Computed values

Sc$_{2}$Cu$_{2}$S$_{3}$Se [C2], -3% uniaxial strain along [100], other dimensions held by LDA => computed electronic band gap 1.1 eV